Calculated properties

Fe5Co6Al in Immm
functional: r2SCAN
shear modulus: 122 GPa
Young's modulus: 304 GPa

Sr5Sn3 in I4/mcm
functional: PBEsol
shear modulus: 19 GPa
Young's modulus: 47 GPa

Hf2Sn in P6_3/mmc
functional: r2SCAN+rVV10
shear modulus: 63 GPa
Young's modulus: 162 GPa

ScAg2In4 in P4/mmm
functional: r2SCAN
shear modulus: 30 GPa
Young's modulus: 80 GPa

CaLaFeMoO6 in Pc
functional: r2SCAN+U
shear modulus: 76 GPa
Young's modulus: 201 GPa

Cd(OH)2 in P-3m1
functional: r2SCAN+D4
shear modulus: 26 GPa
Young's modulus: 66 GPa

L10-ordered MnGa
functional: r2SCAN+rVV10
shear modulus: 70 GPa
Young's modulus: 173 GPa

VO in Pmmn
functional: r2SCAN+U
shear modulus: 105 GPa
Young's modulus: 264 GPa

Rb2Zn3SiP4 in Ibam
functional: r2SCAN+rVV10
shear modulus: 25 GPa
Young's modulus: 63 GPa

AgMgAlTe3 in Cm
functional: r2SCAN+rVV10
shear modulus: 14 GPa
Young's modulus: 39 GPa

Ta8CN7 in Fm-3m
functional: r2SCAN
shear modulus: 137 GPa
Young's modulus: 364 GPa

Sc2NiGaSi5 in Amm2
functional: r2SCAN
shear modulus: 66 GPa
Young's modulus: 162 GPa